1. NbSi$_5$C$_4$Ge$_2$ (space group P3m1, #156): vdW-DF-cx calculated band gap 0.0 eV